DFT results

r2SCAN predicts that a neutral Si vacancy (site 3 of 3) in La2Pd3InSi4 (space group P-4m2) (30-atom cell) has a mean outward shift of the defect site's first shell of neighbours of -0.035 Å and a largest shift of a host atom of 0.420 Å.
HSE06 gives a neutral vacancy on the Sb sublattice (V_Sb) (site 2 of 3) in In4PSb3 (space group R3m) (32-atom supercell, referenced to the pure elements) (remark: doubtful: it includes the strain energy of another functional's geometry) a formation energy of 2.54 eV.
HSE06 gives the TaRu2(001) surface (space group I4_1/amd) (12.0-Å-thick slab) a calculated band gap of 0.00 eV.
r2SCAN predicts that Y4AlZn5 (space group Amm2) has a density of 5.462 g/cm³, a mean distance to the nearest neighbour of 2.756 Å, a lattice constant a of 4.421 Å, a lattice constant b of 3.655 Å, a lattice constant c of 26.70 Å and a mean distance from Al to its 2 nearest neighbours of 2.540 Å.
HSE06 gives the YSc4Pd5(101) surface (space group P4/mmm) (9.8-Å-thick slab) a density of states within about 0.2 eV of the Fermi level of 0.491 states/eV per atom.
PBEsol gives Au2Bi3 (space group P6_3/mmc) a density of states within about 0.4 eV of the Fermi level of 0.389 states/eV per atom.
PBEsol gives CsRb2Au3As2 (space group R-3m) a hole mass (harmonic mean over directions) of 0.566 m_e, a shear modulus (Hill average) of 9.99 GPa, a Young's modulus (Hill average) of 26.19 GPa, an elastic constant C11 of 33.71 GPa, an elastic constant C12 of 11.66 GPa and an elastic constant C13 of 18.73 GPa.
PBEsol gives Co2IrCu3Al3 (space group Fmm2) a volume of 12.1 Å³/atom.
r2SCAN gives Hf3Zr3AlBi2 (space group P-62m) a lattice constant a of 7.605 Å and a lattice constant c of 4.060 Å.
PBEsol+SOC gives the FePt2Ga(100) surface (space group I4/mmm) (3.9-Å-thick slab) a density of states within about 0.2 eV of the Fermi level of 0.902 states/eV per atom, a largest spin moment on one atom of 3.150 μB and a largest orbital moment on one atom, in size of 0.090 μB.
MS-B86bl gives Ru2PtNiAl4 (space group R-3m) a density of states within about 0.2 eV of the Fermi level of 0.377 states/eV per atom.
HSE06 gives the (100) surface of Zr2In (space group C2/m) (11.5 Å film) (remark: doubtful: it includes the strain energy of another functional's geometry) a surface energy of 1.44 J/m2.
PBEsol gives the LaFeIrSi2(100) surface (space group I-4m2) (8.1-Å-thick slab) a work function of 4.09 eV.
PBEsol gives LaFe2Ga9 (space group P6/mmm) a density of states within about 0.4 eV of the Fermi level of 0.479 states/eV per atom.
r²SCAN+rVV10 gives the Tl2ReCl2Br4(110) surface (space group C2/m) (23.0-Å-thick slab) (remark: not the ground state) an ionization potential of 6.05 eV.
HSE03 predicts that the Ca3SnSe4(110) surface (space group P4/mmm) (5.9-Å-thick slab) (remark: doubtful: it includes the strain energy of another functional's geometry) has a surface energy of 0.30 J/m2.